* PdNi4S8 (space group F-43m): HSE06 (remark: doubtful: it includes the strain energy of another functional's geometry) enthalpy of formation -0.31 eV/atom
* perovskite CrO₃Sc: r²SCAN+rVV10 (remark: not the ground state; doubtful: it includes the strain energy of another functional's geometry) enthalpy of formation -3.20 eV/atom
* Al₃Fe₂Ir (space group P4/mmm, No. 123): mBEEF (remark: doubtful: it includes the strain energy of another functional's geometry) enthalpy of formation -0.59 eV/atom
* MnTiW₂ (space group P4/nmm, No. 129): vdW-DF2 enthalpy of formation -0.14 eV/atom